Calculated properties

gas-phase metathesis of Nb(CH$_3$)$_3$Cl$_2$ with SiH$_3$N(CH$_3$)$_2$ to form Nb(N(CH$_3$)$_2$)(CH$_3$)$_3$Cl and SiH$_3$Cl by ωB97X-D3(BJ) => length of the new niobium–nitrogen bond in the first reaction product 1.91 angstrom, MBO(Nb–N) for the new bond in the first product 1.11, Hirshfeld partial charge on the Nb atom of the first product 0.79 e, length of the new silicon–chlorine bond in the second reaction product 2.05 angstrom, Mayer bond order (MBO) of the newly formed Si–Cl bond in the second product 1.13, partial atomic charge of silicon in the second product (Hirshfeld method) 0.34 e